Calculated properties

compound; space group; theory; remark; result
Ba4CuO12W2Y; P4/mmm; DFT (r2SCAN); -; "W–O nearest-neighbor distance 1.90 angstrom; Y–O nearest-neighbor distance 2.22 angstrom; Cu–O nearest-neighbor distance 2.24 angstrom; Ba–O nearest-neighbor distance 2.86 angstrom"
Li4NbO12Ta3; R3; DFT (r2SCAN); -; "hole Fröhlich mass 4.1 mₑ; electron effective mass in the Fröhlich model 2.0 mₑ"
Mg2HgZnS4; I-42m; DFT (r2SCAN); -; static k value 9.3
BiO3Sr; R3; DFT (r2SCAN); signs depend on the cell's orientation; "piezoelectric constant e11 -0.30 C/m²; piezoelectric constant e14 0.46 C/m²; piezoelectric constant e15 -0.05 C/m²; piezoelectric constant e22 1.05 C/m²; piezoelectric constant e31 0.43 C/m²; piezoelectric constant e33 0.50 C/m²"